First-principles data

| Formula | Case | Theory | Remark | Permeation energy barrier ΔE_perm (top of the easiest pathway through the glass, with the free gas as zero), median value for 5 cells [eV] | Activation energy for permeation with ZPE correction (peak of the most favourable route through the glass, measured from the free gas, median across 5 cells) [eV] | Median migration energy Em of 5 model cells (deepest site to the peak of the lowest-barrier path across the glass) [eV] | Diffusion barrier height ΔE‡ + ΔZPE (highest point of the easiest path through the glass minus the lowest site, median of 5 cells) [eV] |
|---|---|---|---|---|---|---|---|
| SiO₂ (amorphous) | one CO2 molecule | r2SCAN+rVV10 | not checked against measurements; a learned potential made the glass | 0.56 | 0.60 | 1.02 | 1.05 |